DFT results

| formula | system | theory | Voronoi spin population of the atom [electrons] | Ns↑ − Ns↓ in the atom's PAW sphere [electrons] | p-projected spin magnetization within the atom's PAW sphere [electrons] | Nd↑ − Nd↓ in the atom's PAW sphere [electrons] |
|---|---|---|---|---|---|---|
| Si (silicon) | nearest-neighbor In_{Si}–Sn_{Si} pair, charge 0, spin 1/2, about C3v symmetry, nucleus: Si with 4 Si at 2.34 to 2.36 Å, 6.14 Å from the atom with the most spin, mean of 3 alike | HSE06 | 0.027 | 0.001 | 0.011 | 0.001 |